Relaxed structures from a DFT study of Co(Me-amd)2 adsorbed on Co/Si-terminated CoSi(100) precovered with 2.6 Me-amd per nm²

They can include metastable forms and reference structures, such as a clean host or a free molecule. Learned potentials proposed many of the starting structures, and made any amorphous part.

A slab (C24Co65H54N12Si64, net moment 1 μB), relaxed in rev-vdW-DF2 with the first 64 atoms held:
219
Lattice="12.4992 0 0 0 12.4992 0 0 0 30" pbc="T T F"
Co 0 2.219 6
Co 6.25 2.219 6
Co 3.125 5.344 6
Co 9.374 5.344 6
Co 0 8.469 6
Co 6.25 8.469 6
Co 3.125 11.594 6
Co 9.374 11.594 6
Si 0.983 0 6.055
Si 7.232 0 6.055
Si 4.107 3.125 6.055
Si 10.357 3.125 6.055
Si 0.983 6.25 6.055
Si 7.232 6.25 6.055
Si 4.107 9.374 6.055
Si 10.357 9.374 6.055
Si 4.687 0.58 6.874
Si 10.937 0.58 6.874
Co 2.468 1.562 6.929
Co 8.718 1.562 6.929
Si 1.562 3.704 6.874
Si 7.812 3.704 6.874
Co 5.593 4.687 6.929
Co 11.842 4.687 6.929
Si 4.687 6.829 6.874
Si 10.937 6.829 6.874
Co 2.468 7.812 6.929
Co 8.718 7.812 6.929
Si 1.562 9.954 6.874
Si 7.812 9.954 6.874
Co 5.593 10.937 6.929
Co 11.842 10.937 6.929
Co 4.687 2.468 8.21
Co 10.937 2.468 8.21
Co 1.562 5.593 8.21
Co 7.812 5.593 8.21
Co 4.687 8.718 8.21
Co 10.937 8.718 8.21
Co 1.562 11.842 8.21
Co 7.812 11.842 8.21
Si 0.58 1.562 8.264
Si 6.829 1.562 8.264
Si 3.704 4.687 8.264
Si 9.954 4.687 8.264
Si 0.58 7.812 8.264
Si 6.829 7.812 8.264
Si 3.704 10.937 8.264
Si 9.954 10.937 8.264
Co 5.344 0 9.139
Co 11.594 0 9.139
Si 3.125 0.983 9.084
Si 9.374 0.983 9.084
Co 2.219 3.125 9.139
Co 8.469 3.125 9.139
Si 0 4.107 9.084
Si 6.25 4.107 9.084
Co 5.344 6.25 9.139
Co 11.594 6.25 9.139
Si 3.125 7.232 9.084
Si 9.374 7.232 9.084
Co 2.219 9.374 9.139
Co 8.469 9.374 9.139
Si 0 10.357 9.084
Si 6.25 10.357 9.084
Co 0.016 2.216 10.422
Co 6.267 2.228 10.424
Co 3.141 5.341 10.423
Co 9.392 5.352 10.424
Co 0.018 8.477 10.424
Co 6.266 8.466 10.423
Co 3.144 11.603 10.424
Co 9.39 11.59 10.423
Si 0.986 0.008 10.485
Si 4.111 3.133 10.487
Si 10.359 3.11 10.494
Si 0.985 6.235 10.494
Si 7.235 6.257 10.486
Si 4.11 9.36 10.494
Si 10.36 9.382 10.485
Si 7.234 12.484 10.496
Si 4.707 0.572 11.288
Si 10.95 0.554 11.329
Co 8.736 1.511 11.32
Co 2.476 1.564 11.338
Si 1.576 3.68 11.329
Si 7.831 3.695 11.287
Co 11.861 4.636 11.319
Co 5.6 4.688 11.339
Si 4.7 6.804 11.33
Si 10.956 6.821 11.284
Co 2.487 7.762 11.319
Co 8.726 7.812 11.336
Si 1.583 9.946 11.284
Si 7.826 9.93 11.33
Co 5.613 10.887 11.32
Co 11.852 10.936 11.335
Co 10.959 2.447 12.591
Co 4.735 2.493 12.593
Co 1.584 5.575 12.593
Co 7.859 5.616 12.592
Co 4.71 8.699 12.592
Co 10.986 8.742 12.591
Co 7.837 11.824 12.598
Co 1.614 11.867 12.589
Si 0.577 1.537 12.826
Si 6.877 1.539 12.841
Si 3.699 4.662 12.829
Si 10 4.664 12.833
Si 0.627 7.789 12.837
Si 6.825 7.786 12.827
Si 3.753 10.915 12.838
Si 9.952 10.911 12.828
Co 11.604 6.206 13.346
Co 2.232 9.331 13.347
Si 3.245 0.903 13.443
Co 8.481 3.079 13.351
Si 6.37 4.026 13.442
Si 9.495 7.149 13.436
Si 0.123 10.273 13.435
Co 5.356 12.454 13.353
Co 2.231 3.002 13.549
Co 5.36 6.125 13.55
Co 8.489 9.246 13.547
Co 11.619 12.37 13.542
Si 9.462 0.888 13.598
Si 0.073 4.014 13.592
Si 3.202 7.141 13.597
Si 6.331 10.262 13.594
N 9.363 0.761 15.441
N 12.445 3.9 15.427
N 3.084 7.029 15.437
N 6.214 10.126 15.434
N 11.601 0.177 15.45
H 7.279 0.834 15.484
H 4.196 2.751 15.546
N 2.186 3.326 15.453
H 10.359 3.927 15.469
H 7.343 5.905 15.537
N 5.322 6.441 15.458
H 0.999 7.06 15.479
H 10.475 9.019 15.538
N 8.454 9.549 15.457
H 4.129 10.083 15.47
H 1.129 12.166 15.516
C 10.521 0.559 16.115
C 1.104 3.71 16.111
C 11.199 4.14 16.148
C 4.239 6.822 16.118
C 7.369 9.929 16.115
C 4.959 10.349 16.144
C 8.124 1.028 16.163
C 3.441 3.201 16.201
C 6.561 6.259 16.217
C 1.839 7.268 16.16
C 9.694 9.379 16.215
C 0.343 12.497 16.204
H 4.826 11.405 16.438
H 8.054 2.078 16.495
H 3.823 4.188 16.517
H 11.1 5.188 16.489
H 1.742 8.315 16.504
H 10.047 10.335 16.646
H 0.686 0.941 16.669
H 6.915 7.208 16.662
H 8.012 0.366 17.036
H 11.106 3.475 17.021
H 6.434 5.512 17.023
H 1.745 6.598 17.027
H 9.577 8.643 17.033
H 4.882 9.713 17.039
H 0.23 11.73 16.995
H 3.323 2.573 17.1
H 6.05 2.825 17.498
C 10.563 0.767 17.611
C 1.107 3.942 17.6
C 4.251 7.022 17.614
C 7.393 10.148 17.61
H 2.915 12.421 17.843
H 11.513 1.227 17.912
H 0.433 4.765 17.874
H 3.506 7.764 17.924
H 8.357 10.56 17.929
H 6.6 10.834 17.929
H 9.745 1.409 17.956
H 2.108 4.162 17.99
H 5.237 7.36 17.956
H 4.551 0.563 18.071
H 0.764 3.043 18.142
H 4.027 6.079 18.145
H 10.491 12.303 18.146
H 7.255 9.196 18.153
C 6.409 2.976 18.531
H 7.304 3.619 18.482
C 3.643 0.253 18.607
H 6.726 1.989 18.915
H 3.905 11.873 19.23
H 1.061 12.124 19.32
N 3.16 1.363 19.387
N 5.37 3.531 19.352
H 7.301 5.488 19.444
Co 3.67 3.063 20.031
C 2.042 1.359 20.121
C 5.418 4.642 20.087
C 1.081 0.216 20.247
C 6.563 5.595 20.249
H 6.201 6.633 20.253
H 0.062 0.565 20.461
N 1.979 2.547 20.727
N 4.23 4.743 20.7
H 1.382 12.041 21.066
H 7.077 5.425 21.21
H 4.087 6.771 21.303
H 0.025 2.441 21.541
H 0.817 4.032 21.616
C 0.994 2.948 21.693
C 3.906 5.746 21.679
H 2.841 5.673 21.933
H 4.48 5.629 22.619
H 1.321 2.741 22.73

A slab (C24Co65H54N12Si64), relaxed in rev-vdW-DF2 with the first 64 atoms held:
219
Lattice="12.4992 0 0 0 12.4992 0 0 0 30" pbc="T T F"
Co 0 2.219 6
Co 6.25 2.219 6
Co 3.125 5.344 6
Co 9.374 5.344 6
Co 0 8.469 6
Co 6.25 8.469 6
Co 3.125 11.594 6
Co 9.374 11.594 6
Si 0.983 0 6.055
Si 7.232 0 6.055
Si 4.107 3.125 6.055
Si 10.357 3.125 6.055
Si 0.983 6.25 6.055
Si 7.232 6.25 6.055
Si 4.107 9.374 6.055
Si 10.357 9.374 6.055
Si 4.687 0.58 6.874
Si 10.937 0.58 6.874
Co 2.468 1.562 6.929
Co 8.718 1.562 6.929
Si 1.562 3.704 6.874
Si 7.812 3.704 6.874
Co 5.593 4.687 6.929
Co 11.842 4.687 6.929
Si 4.687 6.829 6.874
Si 10.937 6.829 6.874
Co 2.468 7.812 6.929
Co 8.718 7.812 6.929
Si 1.562 9.954 6.874
Si 7.812 9.954 6.874
Co 5.593 10.937 6.929
Co 11.842 10.937 6.929
Co 4.687 2.468 8.21
Co 10.937 2.468 8.21
Co 1.562 5.593 8.21
Co 7.812 5.593 8.21
Co 4.687 8.718 8.21
Co 10.937 8.718 8.21
Co 1.562 11.842 8.21
Co 7.812 11.842 8.21
Si 0.58 1.562 8.264
Si 6.829 1.562 8.264
Si 3.704 4.687 8.264
Si 9.954 4.687 8.264
Si 0.58 7.812 8.264
Si 6.829 7.812 8.264
Si 3.704 10.937 8.264
Si 9.954 10.937 8.264
Co 5.344 0 9.139
Co 11.594 0 9.139
Si 3.125 0.983 9.084
Si 9.374 0.983 9.084
Co 2.219 3.125 9.139
Co 8.469 3.125 9.139
Si 0 4.107 9.084
Si 6.25 4.107 9.084
Co 5.344 6.25 9.139
Co 11.594 6.25 9.139
Si 3.125 7.232 9.084
Si 9.374 7.232 9.084
Co 2.219 9.374 9.139
Co 8.469 9.374 9.139
Si 0 10.357 9.084
Si 6.25 10.357 9.084
Co 0.02 2.233 10.43
Co 6.285 2.235 10.418
Co 3.142 5.325 10.428
Co 9.388 5.359 10.425
Co 0.001 8.473 10.43
Co 6.265 8.451 10.42
Co 3.141 11.595 10.415
Co 9.39 11.602 10.421
Si 4.124 3.133 10.485
Si 10.359 3.115 10.498
Si 0.981 6.236 10.476
Si 7.234 6.24 10.502
Si 4.111 9.359 10.474
Si 10.352 9.377 10.498
Si 0.976 12.497 10.486
Si 7.241 12.496 10.486
Si 4.717 0.574 11.249
Si 10.951 0.543 11.337
Co 2.468 1.569 11.309
Si 1.588 3.681 11.343
Si 7.85 3.689 11.329
Co 11.854 4.683 11.336
Si 4.71 6.783 11.329
Si 10.949 6.825 11.322
Co 2.472 7.771 11.266
Si 1.558 9.935 11.286
Si 7.817 9.928 11.31
Co 5.607 10.883 11.299
Co 11.851 10.912 11.345
Co 8.737 1.537 11.357
Co 5.604 4.658 11.388
Co 8.717 7.801 11.361
Co 10.978 2.442 12.597
Co 4.756 2.453 12.573
Co 1.609 5.59 12.594
Co 7.838 5.604 12.617
Co 4.721 8.701 12.571
Co 10.94 8.719 12.61
Co 1.6 11.828 12.583
Co 7.819 11.82 12.573
Si 0.604 1.52 12.802
Si 6.893 1.57 12.842
Si 3.698 4.582 12.845
Si 9.974 4.711 12.777
Si 0.574 7.825 12.804
Si 6.813 7.755 12.83
Si 3.743 10.902 12.803
Si 9.956 10.91 12.827
Si 3.239 0.861 13.332
Co 2.254 9.3 13.346
Co 5.36 12.451 13.306
Si 3.157 7.191 13.379
Co 8.598 3.048 13.482
Si 0.074 4.037 13.456
Co 11.618 6.17 13.513
Co 8.427 9.3 13.49
Co 11.623 12.379 13.495
Si 9.379 0.828 13.623
Si 6.426 4.009 13.593
Co 5.281 6.099 13.579
Si 9.446 7.167 13.597
Si 0.119 10.293 13.631
Si 6.295 10.262 13.56
Co 2.237 2.99 13.67
H 5.985 1.662 15.339
H 9.747 4.975 15.323
H 7.541 11.772 15.342
N 11.999 0.028 15.395
N 8.858 0.812 15.437
H 11.319 1.992 15.383
N 9.152 3.045 15.403
N 5.835 3.743 15.386
Co 3.906 4.409 15.394
N 11.583 6.525 15.406
N 9.341 6.981 15.437
H 7.29 7.137 15.381
N 8.368 9.561 15.414
N 6.099 9.981 15.403
H 4.04 10.319 15.419
N 5.165 5.942 15.515
H 1.15 6.241 15.504
H 1.066 8.457 15.549
H 10.415 9.145 15.516
N 0.205 10.338 15.496
H 3.893 1.089 15.617
H 0.512 1.836 15.772
N 2.716 2.824 15.841
C 12.027 1.372 15.942
H 3.838 7.516 15.901
H 9.993 10.795 15.91
C 9.793 4.162 16.031
C 9.67 9.749 16.038
H 2.223 0.75 16.075
C 9.118 1.942 16.108
C 6.066 2.48 16.072
C 0.262 6.147 16.141
C 8.064 6.822 16.086
C 10.497 6.803 16.107
H 5.542 7.918 16.063
C 7.252 9.761 16.095
C 4.89 10.378 16.116
C 12.475 11.523 16.11
C 8.018 12.369 16.119
C 3.061 1.45 16.238
H 10.861 3.961 16.25
C 5.572 4.819 16.227
C 0.834 9.269 16.25
H 7.882 5.763 16.317
C 4.804 7.137 16.27
H 0.193 5.079 16.419
H 7.071 2.471 16.499
H 4.954 11.418 16.491
H 7.218 0.372 16.689
H 1.785 9.585 16.72
N 2.643 4.816 16.816
H 8.573 11.737 16.826
H 5.332 2.324 16.874
C 2.263 3.565 16.917
H 11.789 1.422 17.014
H 9.297 4.456 16.975
H 7.961 7.408 17.011
H 0.173 8.874 17.042
H 4.669 9.718 16.971
H 0.404 6.741 17.052
H 9.702 9.506 17.115
H 3.382 1.38 17.296
H 4.73 6.972 17.355
C 9.325 1.897 17.606
H 2.537 6.749 17.636
C 10.532 6.845 17.617
C 7.164 9.782 17.603
C 0.296 11.625 17.583
C 5.967 4.771 17.683
H 6.971 4.33 17.79
H 1.385 11.69 17.751
H 9.559 0.876 17.934
H 10.142 2.561 17.916
H 6.462 9.004 17.945
H 12.329 0 18.048
H 1.288 1.951 17.977
C 2.524 5.701 17.956
H 10.929 5.906 18.032
H 9.54 7.014 18.046
H 11.191 7.656 17.966
H 6.774 10.744 17.971
H 8.419 2.224 18.148
C 1.557 3 18.119
H 5.998 5.771 18.129
H 8.13 9.6 18.082
H 12.442 10.73 18.115
H 0.632 3.568 18.319
H 5.273 4.153 18.275
H 1.59 5.53 18.516
H 3.362 5.551 18.663
H 2.184 3.079 19.024

A slab (C24Co65H54N12Si64, net moment 1 μB), relaxed in rev-vdW-DF2 with the first 64 atoms held:
219
Lattice="12.4992 0 0 0 12.4992 0 0 0 30" pbc="T T F"
Co 0 2.219 6
Co 6.25 2.219 6
Co 3.125 5.344 6
Co 9.374 5.344 6
Co 0 8.469 6
Co 6.25 8.469 6
Co 3.125 11.594 6
Co 9.374 11.594 6
Si 0.983 0 6.055
Si 7.232 0 6.055
Si 4.107 3.125 6.055
Si 10.357 3.125 6.055
Si 0.983 6.25 6.055
Si 7.232 6.25 6.055
Si 4.107 9.374 6.055
Si 10.357 9.374 6.055
Si 4.687 0.58 6.874
Si 10.937 0.58 6.874
Co 2.468 1.562 6.929
Co 8.718 1.562 6.929
Si 1.562 3.704 6.874
Si 7.812 3.704 6.874
Co 5.593 4.687 6.929
Co 11.842 4.687 6.929
Si 4.687 6.829 6.874
Si 10.937 6.829 6.874
Co 2.468 7.812 6.929
Co 8.718 7.812 6.929
Si 1.562 9.954 6.874
Si 7.812 9.954 6.874
Co 5.593 10.937 6.929
Co 11.842 10.937 6.929
Co 4.687 2.468 8.21
Co 10.937 2.468 8.21
Co 1.562 5.593 8.21
Co 7.812 5.593 8.21
Co 4.687 8.718 8.21
Co 10.937 8.718 8.21
Co 1.562 11.842 8.21
Co 7.812 11.842 8.21
Si 0.58 1.562 8.264
Si 6.829 1.562 8.264
Si 3.704 4.687 8.264
Si 9.954 4.687 8.264
Si 0.58 7.812 8.264
Si 6.829 7.812 8.264
Si 3.704 10.937 8.264
Si 9.954 10.937 8.264
Co 5.344 0 9.139
Co 11.594 0 9.139
Si 3.125 0.983 9.084
Si 9.374 0.983 9.084
Co 2.219 3.125 9.139
Co 8.469 3.125 9.139
Si 0 4.107 9.084
Si 6.25 4.107 9.084
Co 5.344 6.25 9.139
Co 11.594 6.25 9.139
Si 3.125 7.232 9.084
Si 9.374 7.232 9.084
Co 2.219 9.374 9.139
Co 8.469 9.374 9.139
Si 0 10.357 9.084
Si 6.25 10.357 9.084
Co 0.015 2.216 10.423
Co 6.267 2.228 10.424
Co 3.14 5.341 10.423
Co 9.394 5.352 10.423
Co 0.019 8.477 10.424
Co 6.265 8.465 10.422
Co 3.142 11.602 10.424
Co 9.389 11.59 10.422
Si 0.985 0.008 10.487
Si 4.11 3.132 10.486
Si 10.36 3.11 10.496
Si 0.985 6.235 10.496
Si 7.236 6.257 10.485
Si 4.11 9.36 10.495
Si 10.36 9.381 10.485
Si 7.234 12.484 10.494
Si 4.706 0.57 11.286
Si 10.949 0.556 11.329
Co 8.736 1.512 11.318
Co 2.475 1.562 11.339
Si 1.576 3.68 11.331
Si 7.832 3.696 11.285
Co 11.863 4.636 11.32
Co 5.601 4.687 11.336
Si 4.701 6.805 11.329
Si 10.958 6.819 11.286
Co 2.488 7.761 11.321
Co 8.727 7.811 11.334
Si 1.582 9.946 11.286
Si 7.823 9.928 11.329
Co 5.612 10.886 11.319
Co 11.85 10.937 11.336
Co 10.959 2.449 12.598
Co 4.735 2.491 12.59
Co 1.587 5.574 12.597
Co 7.863 5.617 12.59
Co 4.713 8.701 12.595
Co 10.987 8.741 12.589
Co 7.832 11.822 12.594
Co 1.61 11.868 12.594
Si 0.574 1.536 12.831
Si 6.875 1.54 12.833
Si 3.702 4.662 12.826
Si 10.002 4.663 12.839
Si 0.628 7.788 12.838
Si 6.826 7.787 12.824
Si 3.753 10.914 12.837
Si 9.946 10.909 12.819
Co 8.479 3.08 13.35
Co 2.231 9.331 13.349
Si 3.246 0.899 13.441
Si 6.371 4.024 13.436
Co 11.608 6.202 13.351
Si 9.499 7.148 13.435
Si 0.121 10.275 13.436
Co 5.356 12.454 13.352
Co 2.239 2.998 13.546
Co 5.365 6.122 13.544
Co 8.489 9.244 13.542
Co 11.601 12.372 13.545
Si 9.443 0.89 13.595
Si 0.082 4.013 13.602
Si 3.211 7.143 13.599
Si 6.334 10.266 13.613
N 9.306 0.747 15.436
H 7.221 0.806 15.436
N 12.476 3.893 15.446
N 3.108 7.04 15.441
N 8.455 9.515 15.448
N 11.543 0.16 15.452
H 4.223 2.726 15.547
N 2.218 3.318 15.453
H 10.391 3.902 15.488
H 7.362 5.891 15.523
N 5.342 6.431 15.45
H 1.024 7.105 15.495
H 10.53 9.257 15.504
N 6.218 10.11 15.454
H 4.145 10.35 15.461
H 1.073 12.162 15.54
C 10.455 0.521 16.116
C 8.049 0.949 16.149
C 1.141 3.708 16.117
C 4.267 6.831 16.115
C 7.364 9.845 16.128
C 0.279 0.003 16.214
C 3.479 3.209 16.19
C 11.228 4.109 16.172
C 6.577 6.225 16.209
C 1.872 7.319 16.165
C 9.686 9.293 16.203
C 4.982 10.411 16.173
H 3.877 4.205 16.459
H 11.119 5.15 16.531
H 1.796 8.375 16.479
H 7.957 1.967 16.572
H 4.99 11.429 16.605
H 0.609 0.962 16.656
H 6.926 7.158 16.688
H 9.658 8.326 16.746
H 9.881 10.097 16.934
H 7.92 0.212 16.957
H 11.137 3.425 17.03
H 6.449 5.455 16.994
H 4.788 9.692 16.983
H 0.168 11.757 17.025
H 3.372 2.608 17.11
H 1.771 6.676 17.053
H 2.922 0.097 17.538
C 10.483 0.683 17.617
C 1.186 3.959 17.607
C 4.307 7.048 17.605
C 7.405 9.915 17.632
H 11.398 1.203 17.935
H 2.139 4.422 17.895
H 0.373 4.619 17.928
H 5.274 7.454 17.929
H 3.533 7.746 17.942
H 9.622 1.252 17.984
H 8.089 10.714 17.963
H 4.165 6.096 18.148
H 7.801 8.976 18.052
H 6.426 10.1 18.086
H 10.486 12.199 18.12
H 1.101 3.015 18.172
H 1.387 9.973 18.232
H 5.76 0.454 18.483
C 2.806 0.128 18.637
H 1.731 0.095 18.858
H 3.212 1.089 18.984
C 1.652 9.894 19.303
C 3.523 11.484 19.282
C 5.699 0.086 19.526
H 1.507 8.847 19.603
N 3.015 10.281 19.563
N 4.802 11.468 19.665
H 6.711 12.28 19.826
H 0.924 10.503 19.875
H 5.41 0.942 20.166
Co 4.662 9.675 20.274
H 2.751 6.917 20.352
H 8.409 8.798 20.662
N 4.523 7.878 20.866
N 6.317 9.05 20.942
H 7.837 10.467 20.867
H 3.984 5.83 21.02
C 3.553 6.844 21.101
C 7.68 9.433 21.203
C 5.801 7.857 21.252
H 7.505 6.557 21.403
H 5.966 5.805 21.903
C 6.545 6.736 21.911
H 3.079 6.932 22.097
H 7.933 9.392 22.279
H 6.774 6.986 22.96

A slab (C24Co65H54N12Si64), relaxed in rev-vdW-DF2 with the first 64 atoms held:
219
Lattice="12.4992 0 0 0 12.4992 0 0 0 30" pbc="T T F"
Co 0 2.219 6
Co 6.25 2.219 6
Co 3.125 5.344 6
Co 9.374 5.344 6
Co 0 8.469 6
Co 6.25 8.469 6
Co 3.125 11.594 6
Co 9.374 11.594 6
Si 0.983 0 6.055
Si 7.232 0 6.055
Si 4.107 3.125 6.055
Si 10.357 3.125 6.055
Si 0.983 6.25 6.055
Si 7.232 6.25 6.055
Si 4.107 9.374 6.055
Si 10.357 9.374 6.055
Si 4.687 0.58 6.874
Si 10.937 0.58 6.874
Co 2.468 1.562 6.929
Co 8.718 1.562 6.929
Si 1.562 3.704 6.874
Si 7.812 3.704 6.874
Co 5.593 4.687 6.929
Co 11.842 4.687 6.929
Si 4.687 6.829 6.874
Si 10.937 6.829 6.874
Co 2.468 7.812 6.929
Co 8.718 7.812 6.929
Si 1.562 9.954 6.874
Si 7.812 9.954 6.874
Co 5.593 10.937 6.929
Co 11.842 10.937 6.929
Co 4.687 2.468 8.21
Co 10.937 2.468 8.21
Co 1.562 5.593 8.21
Co 7.812 5.593 8.21
Co 4.687 8.718 8.21
Co 10.937 8.718 8.21
Co 1.562 11.842 8.21
Co 7.812 11.842 8.21
Si 0.58 1.562 8.264
Si 6.829 1.562 8.264
Si 3.704 4.687 8.264
Si 9.954 4.687 8.264
Si 0.58 7.812 8.264
Si 6.829 7.812 8.264
Si 3.704 10.937 8.264
Si 9.954 10.937 8.264
Co 5.344 0 9.139
Co 11.594 0 9.139
Si 3.125 0.983 9.084
Si 9.374 0.983 9.084
Co 2.219 3.125 9.139
Co 8.469 3.125 9.139
Si 0 4.107 9.084
Si 6.25 4.107 9.084
Co 5.344 6.25 9.139
Co 11.594 6.25 9.139
Si 3.125 7.232 9.084
Si 9.374 7.232 9.084
Co 2.219 9.374 9.139
Co 8.469 9.374 9.139
Si 0 10.357 9.084
Si 6.25 10.357 9.084
Co 0.01 2.225 10.421
Co 6.281 2.217 10.421
Co 3.145 5.339 10.429
Co 9.386 5.338 10.423
Co 0.013 8.487 10.434
Co 6.278 8.458 10.416
Co 3.134 11.595 10.415
Co 9.388 11.589 10.429
Si 0.97 0.001 10.48
Si 4.13 3.117 10.472
Si 10.345 3.112 10.486
Si 7.236 6.231 10.493
Si 0.991 6.267 10.488
Si 4.119 9.364 10.453
Si 10.362 9.371 10.503
Si 7.25 12.495 10.49
Si 4.727 0.551 11.294
Si 10.93 0.56 11.313
Co 2.465 1.583 11.301
Si 1.586 3.704 11.31
Si 7.827 3.668 11.342
Co 11.86 4.654 11.296
Si 4.698 6.8 11.317
Si 10.956 6.817 11.289
Co 8.733 7.781 11.338
Co 2.455 7.852 11.329
Si 7.862 9.916 11.32
Si 1.552 9.95 11.331
Co 5.612 10.925 11.288
Co 8.715 1.534 11.376
Co 5.591 4.659 11.38
Co 11.843 10.914 11.369
Co 4.723 2.395 12.571
Co 10.957 2.479 12.588
Co 1.622 5.618 12.595
Co 7.822 5.576 12.611
Co 4.732 8.714 12.553
Co 10.983 8.702 12.616
Co 1.567 11.842 12.582
Co 7.83 11.816 12.616
Si 3.701 10.901 12.668
Si 0.598 1.558 12.765
Si 3.702 4.585 12.763
Si 9.945 4.659 12.785
Si 6.814 7.709 12.805
Si 6.826 1.474 12.871
Si 0.626 7.865 12.914
Si 9.951 10.874 12.864
Si 3.155 0.872 13.358
Si 0.093 4.029 13.4
Co 11.664 6.147 13.364
Si 3.149 7.245 13.416
Si 6.328 10.219 13.358
Co 11.626 12.461 13.428
Co 8.476 3.026 13.539
Si 9.499 7.118 13.512
Si 9.435 0.892 13.616
Co 2.234 3.005 13.623
Si 6.327 4.035 13.574
Co 5.247 6.173 13.556
Co 8.412 9.174 13.568
Co 2.345 9.412 13.606
Co 5.231 12.235 13.611
Si 0.047 10.339 13.658
H 5.339 1.824 15.222
Co 3.714 4.586 15.188
H 11.664 6.49 15.23
N 11.956 0.182 15.323
N 9.589 6.911 15.338
H 11.197 2.12 15.419
N 5.584 3.861 15.353
N 9.107 0.748 15.459
N 8.69 3.015 15.491
N 5.102 6.085 15.484
H 11.473 8.472 15.454
N 8.287 8.772 15.51
N 2.983 10.116 15.455
N 12.154 10.403 15.477
H 9.28 11.175 15.465
N 4.824 11.668 15.498
H 0.418 2.021 15.646
N 2.529 3.004 15.727
H 8.185 5.033 15.68
H 10.627 5.074 15.651
H 4.61 8.114 15.653
H 6.65 0.107 15.837
H 3.577 1.175 15.786
C 10.733 6.157 15.795
H 1.577 8.639 15.764
H 7.205 10.495 15.767
C 11.978 1.51 15.893
C 5.67 2.558 15.967
H 1.135 6.945 16.011
C 8.88 7.756 16.111
C 3.873 10.905 16.076
C 12.162 11.626 16.077
C 8.917 1.887 16.152
H 6.701 2.314 16.235
C 5.311 4.931 16.202
N 2.083 5.119 16.158
C 11.618 9.266 16.196
C 9.207 12 16.187
H 1.914 1.051 16.314
C 2.802 1.704 16.345
C 8.425 4.178 16.322
C 4.815 7.254 16.303
C 7.381 9.571 16.309
H 6.402 9.092 16.444
C 2.188 9.309 16.367
C 5.807 12.225 16.424
C 1.836 3.892 16.524
H 10.629 9.504 16.62
C 1.428 6.229 16.785
H 10.98 6.369 16.848
H 8.323 11.848 16.815
H 10.084 11.954 16.843
H 5.03 2.497 16.851
H 5.687 7.471 16.938
H 5.408 0.554 17.031
H 11.833 1.513 16.983
H 7.592 3.999 17.016
H 9.29 4.442 16.954
H 3.957 7.089 16.971
H 2.81 8.702 17.043
H 12.265 8.88 17.007
H 1.507 9.902 16.988
H 6.184 11.486 17.147
H 0.526 5.92 17.333
H 7.789 9.82 17.306
H 3.132 1.796 17.4
H 2.089 6.748 17.502
H 12.446 3.77 17.562
C 8.768 7.52 17.598
C 3.831 10.944 17.609
C 12.413 11.719 17.569
C 8.966 1.878 17.662
C 1.011 3.534 17.732
C 5.449 4.925 17.701
H 0.924 12.117 17.759
H 9.177 6.543 17.88
H 7.715 7.549 17.915
H 1.083 2.474 17.983
H 9.639 2.669 18.028
H 6.318 5.525 18.024
H 4.499 10.183 18.05
H 12.342 10.735 18.048
H 2.829 10.754 18
H 4.149 11.917 17.997
H 9.311 0.922 18.065
H 7.971 2.087 18.094
H 5.577 3.911 18.094
H 11.704 12.388 18.079
H 4.556 5.359 18.174
H 9.296 8.298 18.174
H 1.342 4.123 18.602
